Computed values

Formula  Case  Method  Remark  Average Bader charge per Ta atom in the interlayer [e]  Average Bader charge per N atom in the interlayer [e]
Ru/a-TaN/Ru junction with an approximately 10 Å film of melt-quenched TaN between hcp Ru(0001) slabs  lowest-energy structure of 3 small-cell samples, stack written from bottom to top, close-packed directions parallel  DFT-r2SCAN  a learned potential made the glass  1.77  -1.65
Mo/TaN/Mo sandwich with bcc (110) leads and ~5 Å of melt-quenched TaN  lowest-energy structure of 3 small-cell samples, stack written from bottom to top, close-packed directions parallel  DFT-r2SCAN  a learned potential made the glass; the film has reacted with the leads  1.40  -1.66
B20 CoSi(001) / about 10 Å of melt-quenched TaN / B20 CoSi(001) junction  lowest-energy structure of 3 small-cell samples, stack written from bottom to top, close-packed directions parallel  DFT-r2SCAN  a learned potential made the glass  1.85  -1.68
the fcc Rh(111) / about 20 Å of melt-quenched TaN / fcc Rh(111) junction  the lowest in energy of 3 small samples, listed from the bottom up, close-packed rows parallel, the two leads twinned  DFT-r2SCAN  a learned potential made the glass  1.81  -1.68
the C11b MoSi2(110) / about 5 Å of melt-quenched TaN / C11b MoSi2(110) junction  the lowest in energy of 3 small samples, listed from the bottom up, close-packed rows parallel  DFT-r2SCAN  a learned potential made the glass  1.78  -1.65